Computed values

| crystal | symmetry | system | theory | remark | result |
|---|---|---|---|---|---|
| bare Si(100), with buckled dimers (p(2×2)) | - | C atom (in C2H5; bonded to 3 H and C) of reacted GaEt3 (split into C4H10Ga (on Si) and C2H5 (on Si)), coverage 0.85 per nm² | r2SCAN on r2SCAN+rVV10 geometries | other products may be lower | Bader charge of C (ground state) 0.06 e; Bader charge of C (with the core hole, counting its charge) -1.12 e; adsorbate's gain of Bader electrons with the core hole (which overstates the charge transfer) 0.14 |
| the gas-phase dissociative electron attachment e⁻ + SnH3(SiMe3) → SnH2(SiMe3)⁻ + H | - | - | r2SCAN-D4//ωB97X-D3(BJ) | not checked against measurements | thermochemical threshold energy at 0 K 1.19 eV |
| InGaZnO4 in a low-density amorphous state at 5.24 g/cm³ | - | In atom (neighbours O at 2.07, 2.08, 2.13, 2.17 and 2.23 Å; nearest metal In at 3.24 Å; 4.49 Å from the defect) at an O vacancy (charge +1; the missing O was bonded to 2 In and 1 Ga; nearest metals Ga at 1.8 Å, In at 2.3 Å, In at 2.4 Å, Ga at 3.2 Å and In at 3.4 Å) | LAK on r2SCAN geometries | not checked against measurements; a learned potential made the glass; the isotropic part lacks core polarization; this form is never the stable one in HSE06 | isotropic ¹¹⁵In hyperfine coupling 65.3 MHz; principal ¹¹⁵In hyperfine value (smallest in size) 63.8 MHz; principal ¹¹⁵In hyperfine value (middle in size) 63.9 MHz; principal ¹¹⁵In hyperfine value (largest in size) 68.3 MHz |
| gas-phase electron-impact dissociative ionization e + RuOF2 → RuF2⁺ + O + 2e | - | - | CCSD(T)//ωB97X-D3(BJ) | not checked against measurements; some of this molecule's thresholds have a large triples correction | thermochemical threshold energy at 0 K 14.76 eV |
| isolated system of one neutral hydrogen atom and one neutral helium atom | - | Φ = V/V_C, with V_C the bare-nucleus Coulomb repulsion, lowest electronic state found | scalar-relativistic r2SCAN | not checked against measurements | screening function (0.05 Å apart) 0.814; screening function (0.07 Å apart) 0.746; screening function (0.1 Å apart) 0.653; screening function (0.125 Å apart) 0.584; screening function (0.15 Å apart) 0.522; screening function (0.2 Å apart) 0.420 |
| gas-phase dissociation B(OEt)2⁻ → B(OEt)⁻ (as loosely held pieces) + OEt | - | - | ωB97M-V//ωB97X-D3(BJ) | not checked against measurements; a structure keeps a stray imaginary mode | dissociation energy at 0 K 3.18 eV |
| monoclinic (P21/c) Hf0.5Zr0.5O2 with Ge on 9.38% of the cation sites | - | stress-free, one quasi-random Zr15Hf14Ge3O64 cell | r2SCAN+rVV10 | not checked against measurements | mean optical permittivity 4.67 |
| oxygen vacancy in amorphous mixed In–Zn oxide, metal ratio In:Zn = 1:2 | - | N = 156 atoms, sample 3 | HISS + transition-state theory with r2SCAN prefactors | a learned potential made the glass; not checked against measurements | activation energy of the defect's diffusivity (charge +2, 100 to 400 °C) 1.47 eV; log10 of the diffusivity's Arrhenius prefactor in cm²/s (charge +2, 100 to 400 °C) -0.8 |
| AlN(0001), with three F for every four top Al atoms | - | etch step *AlF + *N + HF(g) + H2O(g) → *AlF-F + *N-H + H2O(g) (HF splitting its H-F bond over AlF and N, with H2O as the proton's relay), at a site with one N that starts bonded to Al at 1.91, Al at 1.93, Al at 1.94 and Al at 1.95 Å, 1.00 nm² cell | r2SCAN+rVV10 | not checked against measurements; other bonds change too; the polar slab has an unscreened field | reaction energy (from the separated reactants to the separated products, at the best site found) -1.15 eV |
| InP | F-43m | in tension along [110], other stresses relaxed | DFT (r2SCAN) | not checked against measurements | engineering tensile strain at the peak stress 24.1 % |
| an isolated pair of neutral Na and Cl atoms | - | lowest electronic state found, spin-unrestricted | scalar-relativistic ωB97M-V | unlike r2SCAN's | net number of unpaired spins (0.125 Å apart) 2; net number of unpaired spins (0.15 Å apart) 2; net number of unpaired spins (0.2 Å apart) 2; net number of unpaired spins (0.25 Å apart) 2; net number of unpaired spins (0.3 Å apart) 2; net number of unpaired spins (0.4 Å apart) 2 |
| 4H-carborundum | - | vacancy on the carbon sublattice, 4H polytype, charge +1, spin 1/2, on the quasi-cubic site of C, about Cs symmetry, nucleus: C with 4 Si at 1.85 to 1.90 Å, 1.85 Å from the atom with the most spin, mean of 2 alike | r2SCAN on HSE06 geometries | - | net spin on the atom (in its Voronoi cell) 0.034 electrons |
| gas-phase reaction AlCl2(OSiH3) → AlCl(OSiH3) + Cl | - | - | r2SCAN-D4//PBE0-D3(BJ) | not checked against measurements | bond dissociation enthalpy at 298 K 479.3 kJ/mol |
| CH3CH(CH3)NH2 adspecies on the Al termination of CuAl2(001) (theta phase) | - | - | optB88-vdW//rev-vdW-DF2 | the same calculation in rev-vdW-DF2 missed its lab check on binding energies | harmonic free energy of adsorption at 10 Pa (200 °C) 0.08 eV; harmonic free energy of adsorption at 10 Pa (300 °C) 0.33 eV; harmonic free energy of adsorption at 10 Pa (400 °C) 0.58 eV |
| the reaction Al(N(CH3)2)2F* → Al(N(CH3)2)2* + F* on Al-terminated RuAl(100) | - | - | harmonic transition-state theory on RPBE//rev-vdW-DF2 | - | log10 of the forward rate constant in s⁻¹ (200 °C) 2.2; log10 of the forward rate constant in s⁻¹ (300 °C) 4.2; log10 of the forward rate constant in s⁻¹ (400 °C) 5.6; log10 of the backward rate constant in s⁻¹ (300 °C, per site at unit coverages) 9.3; log10 of the reaction probability per collision from the gas (300 °C) -0.2 |
| the reaction CHCHCHCHC* → CHCHCHC* + CH* on Rh(111) | - | - | r2SCAN+rVV10//rev-vdW-DF2 | the same calculation in rev-vdW-DF2 missed its lab check; the slab's lower magnetic state isn't used | activation barrier from the adsorbed reactant 1.19 eV |
| amorphous HfO2 surface bearing 6.7 OH groups per nm² | - | reaction O-H* + Ru(EtCp)2 → O-Ru(EtCp)* + EtCpH (Ru(EtCp)2 = bis(ethylcyclopentadienyl)ruthenium) at a full inhibitor layer of (dimethylamino)trimethylsilane (bound by SiMe3(NMe2) + H* → SiC3H9* + C2H7N; 2.5 per nm²), less one molecule per cell,, simulation cell cross-section 1.19 nm² | HSE06-D3(BJ)//r2SCAN+rVV10 | not checked against measurements; from a constrained structure, not a true saddle; one patch of a glass that a learned potential made | transition-state energy (relative to the separated reactants) 1.46 eV; activation barrier (from the adsorbed state) 2.71 eV; shift of the transition-state energy by the inhibitor (inhibited less uninhibited surface, each at its best site) 0.74 eV |
| aqueous cleavage of the Zn-O bond of Zn(OH)(H2O)2-OSn(OH)3 (a cluster model of an oxide of In, Ga, Zn or Sn, such as IGZO or ITO) by water | - | 3 extra explicit H2O, pure water, hydrolysis reaction | LC-ωPBE-D3(BJ)/SMD//B3LYP-D4 | this method missed its lab check; the change with temperature is unreliable; the metal has fewer neighbors than in many solids, so may react far more easily than its film; the metal may hold too few waters; ωB97M-V's barriers on metals are below measured ones; forms with a further bridge, which can be much lower, were left out | log10 of the Eyring rate per bond in s⁻¹ (80 °C, in pure water) 8.5; log10 of the Eyring rate per bond in s⁻¹ (160 °C, in pure water) 9.2 |
| the gas-phase dissociation AlF2Br → AlFBr + F | - | - | CCSD(T)//ωB97X-D3(BJ) | not checked against measurements | bond dissociation energy at 0 K 6.65 eV |
| amorphous Al2O3 with 7.2 OH per nm² | - | reaction acetone → acetone* (bound by its C and its O), 1.11 nm² cell, gas at 10 Pa | transition-state theory on optB88-vdW//r2SCAN+rVV10 | r2SCAN+rVV10 missed its lab check on sticking probabilities; a lower path may exist; includes a surface proton's move; one patch of a glass that a learned potential made; the product can fall back, so it assumes a further step that takes 1 s; the slab has a lower form | log10 of the net rate per site in s⁻¹, ignoring competing reactions (150 °C) -7.8; log10 of the net rate per site in s⁻¹, ignoring competing reactions (250 °C) -9.2; log10 of the net rate per site in s⁻¹, ignoring competing reactions (350 °C) -10.2; log10 of the net rate per site in s⁻¹, ignoring competing reactions (450 °C) -10.9 |
| clean Ru(0001) surface | - | one impact of a neutral 5 eV F atom, arriving at 90° to the surface plane, directed at a point 0.1 Å from the highest ruthenium atom, line of approach 0.10 Å from top Ru and 1.48 Å from Ru 2.0 Å down from the top, target at 0 K, depths beneath the host's outermost atom, negative toward the vacuum | r2SCAN molecular dynamics | the total energy wasn't well conserved; one trajectory, not a mean | kinetic energy of the slab (at 1.1 fs) 0.00 eV; kinetic energy of the slab (at 8.3 fs) 0.01 eV; kinetic energy of the slab (at 15 fs) 0.01 eV; kinetic energy of the slab (at 20.7 fs) 1.24 eV; kinetic energy of the slab (at 27.4 fs) 3.86 eV; kinetic energy of the slab (at 36.7 fs) 2.32 eV |
| (100) slab in vacuum with 8 cation layers cleaved from bulk rock-salt MgO (space group Fm-3m) | - | lateral cell dimensions optimized, as-cut areas used, no adsorbates | r2SCAN+rVV10 | the same calculation in HSE06 missed its lab check; the k-mesh can miss a band edge | ionisation energy (from the bulk band edge, mean of both faces) 5.39 eV |
| the aqueous cleavage of the In-N bond of [In(OH)3-NH2]⁻ (a cluster model of InN in an alkali) by water | - | 3 further explicit waters, in pure water, hydrolysis | ωB97M-V/SMD//B3LYP-D4 | this method missed its lab check; includes the metal's uptake of water; the metal may hold too few waters | Gibbs energy of the reactant complex relative to the separated reactants (25 °C) -58.2 kJ/mol; Gibbs energy of the transition state relative to the separated reactants (In-N breaks, 25 °C) -29.6 kJ/mol; Gibbs energy of the product complex relative to the separated reactants (25 °C) -34.1 kJ/mol |
| cubic Y2O3 | Ia-3 | vanadium (V, which isn't a vacancy) on Y's site, on the 24d site with 6 O neighbours at a mean 2.28 Å, in the growth that favours it most, with chemical potentials relative to the elements of -0.05 eV for V and -2.87 eV for Y | r2SCAN with HSE06 band edges | not checked against measurements | formation energy with Fermi level at valence band top (charge +2) -4.09 eV; formation energy with Fermi level at valence band top (charge +1) -1.82 eV; formation energy with Fermi level at valence band top (charge 0) 1.11 eV; formation energy with Fermi level at valence band top (charge -1) 5.50 eV; formation energy with Fermi level at valence band top (charge -2) 11.29 eV; formation energy with Fermi level at valence band top (charge -3) 17.39 eV |
| a free-standing (01-11) film of 6 cation layers cut from hexagonal (P-3m1) La2O3 | - | indexed on a 3.9 × 3.9 × 6.1 Å cell, 2×1 cell, with 3 H2O taken up on each face per 55 Å² cell | r2SCAN on r2SCAN+rVV10 geometries | not checked against measurements | energy relative to the bulk hexagonal (P-3m1) phase and free H2O at 0 K -113.8 meV per cation |
| dissociation of Mo(CO)6* into Mo(CO)5* and CO* on the Mo(110) surface precovered with CO at 9.1 nm⁻² | - | cell cross-section 1.75 nm^2 | r2SCAN+rVV10//rev-vdW-DF2 | the same calculation in rev-vdW-DF2 missed its lab check on clean surfaces' barriers | activation barrier from the adsorbed reactant 0.69 eV; energy of the transition state relative to the gas-phase reactant -2.17 eV; energy of the transition state less that on the clean surface, both relative to the gas 2.98 eV |
| monoclinic zirconium oxide | P21/c, #14 | carbon-for-oxygen substitution, charge +2, spin 1, on the O site with 3 Zr at a mean 2.09 Å, about C1 symmetry, nucleus: O with 3 Zr at 2.04 to 2.14 Å, 2.71 Å from the atom with the most spin | DD-PBE0 on HSE06 geometries | this charge is never the stable one; the ground state is unsure | isotropic ¹⁷O hyperfine coupling a -8.64 MHz; axial ¹⁷O hyperfine coupling b (A∥ = a + 2b) -4.00 MHz; quadrupole coupling eQVzz/h of ¹⁷O -0.64 MHz; net spin on the atom (in its Voronoi cell) 0.052 electrons |
| NiSi(010) (clean surface, Pnma indexing, b = shortest axis) | - | surface Ni atom (bonded to 6 Si, and to Ru of the adsorbate; 1.5 Å below the adsorbate-free surface's top heavy atom) beside reacted RuO4 (split into O3Ru (on Ni and Si) and O (on Si)), 0.89 nm⁻² coverage | r2SCAN+rVV10 | the thin slab distorts; the surface is metastable, as it has a lower form; other products may be lower | shortest bond length Ni-Si 2.28 Å; longest bond length Ni-Si 2.55 Å; bond length Ni-Ru (to the adsorbate) 2.71 Å |
| Ruddlesden-Popper phase Ca3Ti2O7 | - | (001) film at 0% biaxial strain, space group Cmc21, the ideal Ruddlesden-Popper cell's axes a ≤ b, single domain at 0 K and fixed strain | DFT-PBEsol | the same calculation in r2SCAN+rVV10 missed its lab check; the cell is polar, so this may be a frozen ferroelectric's response | permittivity between fields of ±1 MV/cm (normal to the film) 26.8; polarization induced by 1 MV/cm (normal to the film) 2.28 μC/cm²; energy density stored at 1 MV/cm (normal to the film) 1.14 J/cm³ |
| intermediate 2 of the Si(NHSiH3)3-NH2 + H3PO4 reaction (Si–N cleavage, aqueous, silicon nitride cluster model) | - | 3 further explicit waters, etchant at 1 mol/L, associative path; at this point: adduct | B3LYP-D4/C-PCM | - | Si-N distance (bond to the leaving group) 2.038 Å; Si-O distance (new bond) 1.750 Å; angle between the new bond and the bond to the leaving group 177 degrees |
| gaseous MnI3 | - | name: manganese triiodide | ωB97M-V//ωB97X-D3(BJ) | not checked against measurements; spin-contaminated | adiabatic ionization energy (the cation is rearranged) 8.56 eV; adiabatic electron affinity 4.59 eV |
| amorphous multicomponent oxide with In, Ga and Zn cations in a mole ratio of 1:3:6 | - | metal atom (of those within 4 Å) whose 1s level changes most at an O vacancy (charge +2) | LAK ΔSCF on r2SCAN geometries | not checked against measurements; a learned potential made the glass; some sites aren't minima in HSE06; some sites include a lasting rearrangement of the glass | scatter (1σ) of the core-level Zn 2p binding-energy shift (over 12 sites where that is Zn) 0.44 eV |